DFT results

| Formula | Symmetry | Case | Theory | Remark | Surface energy [J/m²] | lab value |
|---|---|---|---|---|---|---|
| c-BN(110) | - | 6.4 Å thick film | r²SCAN | doubtful: it includes the strain energy of another functional's geometry | 3.0 | - |
| orthorhombic CdHg2Te3 (cadmium mercury telluride) | Imm2 | (010) facet, 20.8 Å thick film | revPBE+D3(BJ) | doubtful: the reference from which the result counts may be unsound | 0.4 | - |
| rhombohedral MgZnSe2 (magnesium zinc selenide) | R3m | (11-20) facet, 4.1 Å thick film | GGA-PBEsol | - | 0.4 | - |
| heazlewoodite (Ni3S2) | - | (10-11) facet, 4.1 Å thick film | r²SCAN | doubtful: it includes the strain energy of another functional's geometry | 0.9 | - |
| hexagonal Be(11-20) | P6_3/mmc | 13.6 Å thick film | GGA-PBE | - | 2.1 | Be (hcp, P63/mmc): mean surface energy 1 J/m² |
| PbBi | P4/mmm | (110) surface, 12.5 Å film | WC | doubtful: it includes the strain energy of another functional's geometry | 0.4 | - |
| rutile-type WO2(100) | - | 12.5 Å thick film | GGA-PBEsol | - | 1.9 | - |
| PdPb2 | I4/mcm | (101) surface, 11.1 Å film | GGA-PBEsol | - | 0.6 | - |
| monoclinic ZrO2 | P21/c | (010) surface, 5.2 Å film | GGA-PBE | - | 2.1 | ZrO2 (monoclinic, P21/c): mean surface energy 3.4 J/m² (surface enthalpy, anhydrous surface, averaged over facets, calorimetry on nanoparticles) |
| monoclinic WMo2 intermetallic | C2/m | (010) facet, 8.9 Å thick film | EAM (force field) | - | 2.3 | - |
| alpha-Al2O3 | R-3c | (10-11) surface, 6.0 Å film | rigid-ion Morse (force field) | - | 2.2 | Al2O3 (R-3c): mean surface energy 1 J/m² (from equilibrium with liquid nickel, sessile drop) |
| orthorhombic In2AlPSb2(010) | Imm2 | 8.8 Å thick film | GGA-PBEsol | - | 0.6 | - |
| cubic NbMo intermetallic | Pm-3m | (110) facet, 11.4 Å thick film | GGA-PBE | - | 2.6 | - |
| Cd2SSe | P3m1 | (11-20) surface, 6.4 Å film | PBEsol+D3(BJ) | doubtful: it includes the strain energy of another functional's geometry | 0.5 | - |
| orthorhombic PdSi(100) | - | 5.6 Å thick film | r²SCAN | doubtful: it includes the strain energy of another functional's geometry | 1.6 | - |
| K4ZnCSe | R3m | (11-20) surface, 5.5 Å film | GGA-PBEsol | doubtful: it includes the strain energy of another functional's geometry | 0.3 | - |
| O3-type NaCoO2(11-20) | - | 7.3 Å thick film | revPBE | doubtful: it includes the strain energy of another functional's geometry | 1.5 | - |
| monoclinic Cd4SeTe3(010) | Cm | 6.9 Å thick film | r2SCAN+D3(BJ) | doubtful: it includes the strain energy of another functional's geometry | 0.4 | - |
| orthorhombic SnSiO4(010) | Cmmm | 6.5 Å thick film | r²SCAN | - | 1.2 | - |
| beta-Lu2Si2O7(110) | - | 15.8 Å thick film | GGA-PBE | doubtful: it includes the strain energy of another functional's geometry | 1.0 | - |
| orthorhombic TiNbO4 (titanium niobium oxide) | Cmmm | (100) facet, 6.6 Å thick film | r²SCAN | - | 0.7 | - |
| D023 ZrAl3(100) | - | 4.0 Å thick film | GGA-PBEsol | - | 1.9 | - |
| rhombohedral Cd5SeTe4(010) | R3m | 6.9 Å thick film | SevenNet-0 (machine-learned potential) | - | 0.2 | - |
| HfZr4Se10 | R-3m | (10-11) surface, 8.5 Å film | r2SCAN+SOC | doubtful: it includes the strain energy of another functional's geometry | 0.0 | - |
| CrB-type ZrNi(001) | - | 12.2 Å thick film | MACE-MPA-0 (machine-learned potential) | - | 1.7 | - |
| tetragonal WTiO4 (tungsten titanium oxide) | I-4m2 | (100) facet, 7.8 Å thick film | DFT-LDA | doubtful: it includes the strain energy of another functional's geometry | 1.3 | - |
| orthorhombic InSc2N3 (indium scandium nitride) | Immm | (010) facet, 4.5 Å thick film | DFT-LDA | doubtful: it includes the strain energy of another functional's geometry | 1.3 | - |
| beta-tin Si(001) | - | 4.6 Å thick film | PET-OMAD-S (machine-learned potential) | - | 1.0 | Si (Fd-3m): surface energy 1.24 J/m² (single crystal, solid-vapour) |
| SrPbF4 | R-3m | (11-20) surface, 6.2 Å film | SevenNet-0 (machine-learned potential) | - | 0.5 | - |
| Ru(0001) | - | 4.2 Å thick film | EAM (force field) | - | 3.0 | - |
| hexagonal TiMoCS(11-20) | P-6m2 | 4.8 Å thick film | PET-OMat-S (machine-learned potential) | - | 1.7 | - |
| orthorhombic CoNiSi2 (cobalt nickel silicide) | Pmc2_1 | (010) facet, 17.3 Å thick film | MACE-MPA-0 (machine-learned potential) | - | 3.0 | - |